Calculated properties

Calculations on Au3Pb (Fm-3m, #225) with TPSS yield a density of states N(E) averaged over approximately EF ± 0.2 eV of 0.247 states/eV per atom and an average electron speed at the Fermi level of 10.50 10⁵ m/s.
With DFT-PBE, we obtain for W2In2PC (Amm2, #38) a calculated E_gap of 0.0 eV.
Calculations on Na2Cu2WO6 (C2/m, #12) with DFT-PBEsol yield a total magnetic moment per atom of 0.0 Bohr magnetons per atom.
Calculations on CrFeAs2 (Pmc2_1, #26) with DFT-PBE yield a total magnetic moment per atom of 0.6 Bohr magnetons per atom.
With DFT-r2SCAN, we obtain for ordered Sc0.8In0.2N (I4/m, #87) (+2% biaxial strain in the (001) plane) a strain-induced change in total energy of 10.62 meV/atom and an average in-plane stress (σxx + σyy)/2 (tensile > 0) of 7.226 GPa.
With DFT-PBEsol, we obtain for CdPb3Te4 (Pm-3m, #221) (+0.8% biaxial strain in the (001) plane) a density of 7.991 g cm⁻³, a mean nearest-neighbour distance of 3.166 angstrom, a smallest first-neighbour distance of cadmium of 3.166 angstrom, a largest Cd–ligand distance in the first coordination shell of 3.195 angstrom and an out-of-plane strain normal to (001) of -0.123 %.
Calculations on GaAl2As3 (P3m1, #156) (-2% biaxial strain in the (11-20) plane) with DFT-r2SCAN yield a volume of 22 Å³/atom.
Calculations on C14 Laves phase NbFe2 (-4.5% biaxial strain in the (0001) plane) with MEAM (force field) yield a volume of 13 Å³/atom.
With DFT-PBE, we obtain for Bi2FeAlO6 (Amm2, #38) (remark: not the ground state; doubtful: it includes the strain energy of another functional's geometry) a formation energy per atom of -1.6 eV atom⁻¹.
With DFT (LDA), we obtain for MnCo6Pt (P4/mmm, #123) (+1.5% biaxial strain in the (100) plane, other dimensions held) a total magnetic moment per atom of 1.2 Bohr magnetons per atom.
Calculations on Y3TaO7 (Cmcm, #63) (at 8 GPa) with optB88-vdW yield a calculated E_gap of 3.4 eV.
With DFT-r2SCAN, we obtain for HfTiMo2Si4 (Pmm2, #25) an a of 3.037 angstrom, a cell length b of 7.835 angstrom, a cell parameter along the c axis of 5.237 angstrom, a density of 7.071 g cm⁻³ and a mean nearest-neighbour distance of 2.570 angstrom.